Within r2SCAN+D3(BJ), Al3B5P8 (P3m1) is found to have a density of states within about 0.4 eV of the Fermi level of 0.267 states/eV per atom.

Within PBE+D3(BJ), MoWTe4 (P21/m) is found to have a density of states within about 0.4 eV of the Fermi level of 0.333 states/eV per atom.

Ti3VSi8 (Pmm2) was studied in DFT (PBEsol), where its density of states within about 0.4 eV of the Fermi level equals 0.379 states/eV per atom.

BiGa2I (P3m1) was studied in DFT (r2SCAN), where its density of states within about 0.4 eV of the Fermi level equals 0.291 states/eV per atom.

Fe3Hf (R-3m) was studied in DFT-LDA, where its density of states within about 0.4 eV of the Fermi level equals 1.355 states/eV per atom, its spin polarisation near the Fermi level equals -56.79 % and its largest spin moment on one atom equals 1.993 μB.

Mo3Ti3C2N4 (P-3m1) (shear strain of +3.6% between the [11-20] and [1-100] directions) was studied in DFT (r2SCAN), where its density of states within about 0.4 eV of the Fermi level equals 0.430 states/eV per atom, its energy relative to the unstrained cell equals 6.892 meV/atom and its shear stress equals 6.096 GPa.

WHf2SiO8 (R3m) was studied in r2SCAN+rVV10 (remark: doubtful: a missing or small moment may come from starting with too little spin, or none), where its density of states within about 0.4 eV of the Fermi level equals 0.374 states/eV per atom.

Within DFT (PBEsol), MgAl (Fd-3m) is found to have a density of states within about 0.4 eV of the Fermi level of 0.430 states/eV per atom.

Ir6Fe3GeSi2 (P-3m1) (with the lattice vectors of Fe3Co6GeSi2) was studied in AM05, where its density of states within about 0.4 eV of the Fermi level equals 0.932 states/eV per atom, its spin polarisation near the Fermi level equals -38.82 % and its largest spin moment on one atom equals 2.325 μB.

Within r2SCAN+SOC, Ta3C2Si (P63/mmc) ((0001) biaxial strain, ε = -1%) is found to have a density of states within about 0.4 eV of the Fermi level of 0.423 states/eV per atom.

WSe3 (tungsten triselenide) (P6/mmm) was studied in PBE+D3(BJ), where its density of states within about 0.4 eV of the Fermi level equals 0.744 states/eV per atom and its energy relative to the P-421m structure equals 137.9 meV/atom.

Within DFT (PBEsol), VTaN2 (P-6m2) (ordered P-6m2 structure with 100% unlike-atom pairs) is found to have a density of states within about 0.4 eV of the Fermi level of 0.571 states/eV per atom and an energy relative to the P3m1 order of -5.151 meV/atom.